First-principles data

| Crystal | Symmetry | Functional | ⟨d⟩ from the Sr site to its 10 NNs [angstrom] |
|---|---|---|---|
| SrAs$_2$ | P2$_1$/m, No. 11 | r²SCAN | 3.318 |